Simulation summary

| Compound | Symmetry | System | Functional | Remark | Result |
|---|---|---|---|---|---|
| ordered Hf0.5Zr0.5O2 | Pc, No. 7 | substitutional W impurity at the Hf site complexed with H at an interstitial site, polar orthorhombic phase, Hf and Zr in alternate (001) planes, charge -2, spin 1/2, about C1 symmetry, nucleus: Hf with 7 O at 2.03 to 2.31 Å, 3.83 Å from the atom with the most spin | r2SCAN on HSE06 geometries | hardly checked against measurements for such a metal; the isotropic part lacks core polarization | ¹⁷⁷Hf Fermi contact hyperfine interaction 2.77 MHz; ¹⁷⁷Hf dipolar HFC A_dip (A∥ = A_iso + 2A_dip) 0.11 MHz |
| gaseous Y(NMe2)2(OH) | - | name: bis(dimethylamido)(hydroxo)yttrium | binary-encounter-Bethe (BEB) theory on Hartree-Fock orbitals with an ωB97M-V threshold | not checked against measurements | total EI cross section (8 eV) 0.103 Å²; total EI cross section (10 eV) 0.773 Å²; total EI cross section (12 eV) 1.63 Å²; total EI cross section (15 eV) 3.62 Å²; total EI cross section (20 eV) 8.17 Å²; total EI cross section (30 eV) 14.8 Å² |
| interstitially dissolved boron just under the stepped (211) face of rhodium | - | energetically most favourable site up to 2.15 Å into the slab, at 1.4 B atoms per square nanometre | rev-vdW-DF2 | - | h_B above the clean-surface top atomic plane -2.06 Å; nearest-neighbor B–Rh distance 2.03 Å; Bader effective charge of B 0.33 e |
| anatase TiO2 | I41/amd | Co on Ti's site, charge +1, spin 1, about Cs symmetry, nucleus: Ti with 6 O at 1.94 to 2.00 Å, 3.01 Å from the atom with the most spin | PBEsol on HSE06 geometries | not checked against measurements; a lower, rearranged state exists; another electronic state than HSE06's | quadrupole coupling constant eQV_zz/h for titanium-47 8.52 MHz |